DFT results

sX-LDA predicts that Ag2HgGeTe2S2 (C2) has a conduction-band effective mass of 0.08 m0.
DFT (r2SCAN) gives Zn3MgSe3Te (No. 8) a conduction-band effective mass of 0.15 m0.
DFT (PBEsol) gives NiCuGe3O8 (No. 8) (remark: doubtful: the gap is so narrow that the bands may be inverted) a conduction-band effective mass of 4.04 m0.
mBEEF gives BeMg7Se8 (No. 156) a conduction-band effective mass of 0.25 m0.
rVV10 predicts that Pt3HfS6Se2 (No. 156) (remark: doubtful: the gap is so narrow that the bands may be inverted) has a conduction-band effective mass of 0.64 m0.
r²SCAN+SOC gives Mg2KCsSbAs (No. 44) a conduction-band effective mass of 0.18 m0.
hybrid DFT (HSE06) predicts that ZnCdMg2O4 (No. 47) has a conduction-band effective mass of 0.24 m0.
DFT (r2SCAN) gives Pb2MgS3 (No. 71) a conduction-band effective mass of 0.27 m0.
DFT (r2SCAN) gives Sc3CuP2Te2 (No. 115) (remark: doubtful) a conduction-band effective mass of 1.75 m0.
DFT (PBEsol) gives Li2TeBr4I2 (No. 87) a conduction-band effective mass of 0.46 m0.
r²SCAN+rVV10 gives TiCdTeO6 (No. 149) a conduction-band effective mass of 0.51 m0.
hybrid DFT (HSE06) gives BiCaSrI (No. 160) a conduction-band effective mass of 0.19 m0.
r²SCAN+D4 gives Mg3BaO4 (No. 221) a conduction-band effective mass of 0.27 m0.
PBEsol+D3(BJ) predicts that AgK2PO4 (No. 121) has a conduction-band effective mass of 0.47 m0.
optB88-vdW predicts that Cd2GeSiN4 (No. 82) has a conduction-band effective mass of 0.18 m0.
AM05 gives SnAlNaTe2Se2 (No. 5) a conduction-band effective mass of 0.60 m0.
DFT (PBEsol) gives InYCO (No. 166) a conduction-band effective mass of 0.23 m0.
DFT (PBEsol) gives AlHgAsSe (No. 160) (remark: doubtful: the gap is so narrow that the bands may be inverted) a conduction-band effective mass of 0.03 m0.
HLE16 gives Cs2AsNO6 (No. 25) (remark: doubtful) a conduction-band effective mass of 2.26 m0.
vdW-DF2 predicts that CsGeFBr2 (No. 11) has a conduction-band effective mass of 0.66 m0.
hybrid DFT (HSE06) gives Ga4InP4Sb (No. 160) a conduction-band effective mass of 0.16 m0.
OFR2 predicts that HgMnIn2F6 (No. 225) (remark: doubtful) has a conduction-band effective mass of 1.30 m0.
PBEsol+D3 predicts that CdSrCs2Cl6 (No. 225) has a conduction-band effective mass of 0.38 m0.
DFT (PBEsol) predicts that BaSr3Hf4O12 (P4/mmm) has a conduction-band effective mass of 0.47 m0.
hybrid DFT (HSE06) predicts that AgSb3O6 (No. 10) has a conduction-band effective mass of 0.62 m0.
DFT (r2SCAN) predicts that ZrSc2Ba3S5O4 (No. 1) has a conduction-band effective mass of 2.53 m0.
WC predicts that Li4OI2 (I4/mmm) has a conduction-band effective mass of 0.36 m0.
PBEsol+D3(BJ)+SOC gives La2SrS2H4 (No. 139) (remark: doubtful) a conduction-band effective mass of 0.99 m0.
hybrid DFT (HSE06) gives In3BAl2Sb6 (No. 25) a conduction-band effective mass of 0.07 m0.
rVV10 gives In4O4I3Br (No. 8) a conduction-band effective mass of 0.14 m0.
r²SCAN+SOC gives Cs2Zn2SnTe4 (C2/m) (remark: doubtful) a conduction-band effective mass of 0.35 m0.
r²SCAN+D3(BJ) gives Sr2CdO2Br2 (C2/m) a conduction-band effective mass of 0.39 m0.